| Formula | Method | Remark | Result |
|---|---|---|---|
| La10Si8O3(10-10) [P6/mmm]/Al(110) [Fm-3m] interface | r2SCAN+rVV10 | - | work of separation 1.64 J/m²; shortest distance across 2.52 Å; contact potential -1.19 eV |
| SiO2(10-10) [P3221]/CuBS2(101) [I-42d] interface | r2SCAN+rVV10 | - | work of separation 1.78 J/m²; shortest distance across 1.41 Å; interface dipole 2.46 eV |
| Al2O3(100) [C2/m]/CoAsS(010) [Pca21] interface | r2SCAN+rVV10 | - | work of separation 0.405 J/m²; shortest distance across 2.84 Å; interface dipole 0.254 eV |
| ThSe(100) [Fm-3m]/Cu(100) [Fm-3m] interface, coincidence cell 4 | r2SCAN+rVV10 | - | work of separation 1.66 J/m²; shortest distance across 2.49 Å; contact potential -1.68 eV |
| La(0001) [P63/mmc]/Er(0001) [P63/mmc] interface, coincidence cell 2 | r2SCAN+rVV10 | - | work of separation 2.18 J/m²; shortest distance across 3.51 Å; contact potential -0.0268 eV |
| Al(100) [Fm-3m]/NaI(100) [Fm-3m] interface | r2SCAN+rVV10 | this method failed a lab check: work of separation | work of separation 0.256 J/m² |
| GaSb(110) [F-43m]/NaBr(100) [Fm-3m] interface | r2SCAN+rVV10 | - | work of separation 0.216 J/m²; shortest distance across 3.18 Å; interface dipole 0.397 eV |
| Pd(100) [Fm-3m]/Ti2C(100) [Fd-3m] interface | r2SCAN+rVV10 | - | work of separation 4.20 J/m²; shortest distance across 2.12 Å; contact potential 1.34 eV |
| Al(111) [Fm-3m]/Nb3Au(110) [Pm-3n] interface, coincidence cell 4 | r2SCAN+rVV10 | - | work of separation 3.89 J/m²; shortest distance across 2.47 Å; contact potential -0.270 eV |
| HgIn(01-12) [R-3m]/Ru(0001) [P63/mmc] interface | r2SCAN+rVV10 | - | work of separation 2.86 J/m²; shortest distance across 2.74 Å; contact potential -1.10 eV |
| Fm-3m Ag(100) on P-1 Nb2Se9(001) | r2SCAN+rVV10 | this method failed a lab check: work of separation | work of separation 0.939 J/m² |
| La2Hf2O7(110) [Fd-3m]/TaRuSb(110) [F-43m] interface | r2SCAN+rVV10 | - | work of separation 1.15 J/m²; shortest distance across 1.93 Å; interface dipole -1.49 eV |
| Cu2SnTe3(121) [Imm2]/Ru(10-11) [P63/mmc] interface, coincidence cell 4 | r2SCAN+rVV10 | - | work of separation 2.63 J/m²; shortest distance across 2.53 Å; contact potential -0.159 eV |
| Pd(100) [Fm-3m]/InGa3N4(010) [Cm] [wurtzite (11-20)] interface | r2SCAN+rVV10 | this method failed a lab check: work of separation | work of separation 2.51 J/m² |
| W(110) on S-ended Ti2SC(0001) (211 MAX structure) | r2SCAN+rVV10 | - | work of separation 3.13 J/m²; work of adhesion (at most twice the metal's surface energy) 3.13 J/m²; contact angle 102 degrees; spacing 1.85 Å |
| Ru(0001) [P63/mmc]/InP(111)B [F-43m] interface | r2SCAN+rVV10 | this method failed a lab check: work of separation | work of separation 3.63 J/m² |
| P4/mmm PdHg(110) on F-43m AlAs(110) | r2SCAN+rVV10 | this method failed a lab check: work of separation | work of separation 1.19 J/m² |
| Mg(10-11) [P63/mmc]/TiB(101) [Pnma] interface, coincidence cell 4 | r2SCAN+rVV10 | - | work of separation 2.61 J/m²; shortest distance across 2.39 Å; contact potential -0.187 eV |
| ZnS(100) [F-43m]/MgIn2S4(100) [Fd-3m] interface | r2SCAN+rVV10 | - | work of separation 1.74 J/m²; shortest distance across 2.33 Å; interface dipole 0.661 eV |
| P63/mmc Mg(0001) on I-42d AgInS2(110) | r2SCAN+rVV10 | this method failed a lab check: work of separation | work of separation 1.14 J/m² |
| Fm-3m NaCl(100) on Pm-3m KMgF3(100) | r2SCAN+rVV10 | - | work of separation 0.776 J/m²; shortest distance across 2.49 Å; interface dipole 0.332 eV |
| CaAl4O7(110) [C2/c]/Bi2O3(010) [P21/c] interface | r2SCAN+rVV10 | - | work of separation 1.57 J/m²; shortest distance across 1.75 Å; interface dipole 0.166 eV |
| Fd-3m ZrMo2(110) on Fm-3m TiC(100) | r2SCAN+rVV10 | - | work of separation 3.60 J/m²; shortest distance across 2.07 Å; contact potential -0.663 eV |
| NiSb2(010) [Pnnm]/Ru(10-11) [P63/mmc] interface | r2SCAN+rVV10 | - | work of separation 2.79 J/m²; shortest distance across 2.52 Å; contact potential -0.281 eV |